{"formula": "wurtzite gallium(III) nitride", "case": "zinc replacing gallium adjacent to tin replacing gallium, net charge 0 e", "xc": "r²SCAN", "q_Bader(Ga) for one atom 4.0 Å from the defect center [e]": 1.62, "2-atom average of the Ga net atomic charge (Bader) at 4.2 Å from the defect center [e]": 1.62, "q_Bader(Ga) for one atom 4.5 Å from the defect center [e]": 1.62, "q_Bader(Ga) for one atom 4.6 Å from the defect center [e]": 1.62, "q_Bader(N) for one atom 4.6 Å from the defect center [e]": -1.62}